Calculated properties

WC run on LiIBr2 in P63/mmc finished: electron effective mass m* = 0.34 m_e
r²SCAN run on NiAs-type BaO in P6₃/mmc, #194, at 12 GPa finished: electron effective mass m* = 0.49 m_e; vs lab value: BaO (phase not stated) at ambient pressure: electron mass = 0.86 m_e (500 to 700 K, polaron, Hall mobility)
r²SCAN run on Al₂MgO₄ in R3m, #160 finished: electron effective mass m* = 0.43 m_e
r²SCAN run on TiSn₂O₄ in P4₂/mbc, #135, +1.5% isotropic strain within the (001) plane finished: electron effective mass m* = 1.25 m_e